[DFT-r2SCAN] In₄AuAg (P3̄m1), 2:2 superlattice: mean density of states in a window of roughly ±0.4 eV centred on E_F = 0.342 states/eV per atom
[TPSS] Ti₃Si (Pmmn) (remark: doubtful: the average over energy may be far from the value at the Fermi level itself, and can even change the other way): mean density of states in a window of roughly ±0.4 eV centred on E_F = 0.915 states/eV per atom
[optB88-vdW] Pt₆PdCoGe₄ (Pm): mean density of states in a window of roughly ±0.4 eV centred on E_F = 0.362 states/eV per atom
[DFT-PBEsol] GaMn₂Zr₂GeC₂ (P6̄m2), 1:1 superlattice: mean density of states in a window of roughly ±0.4 eV centred on E_F = 0.534 states/eV per atom, spin polarization near the Fermi level = -10.11 %, max. atomic spin moment m_s = 1.370 μB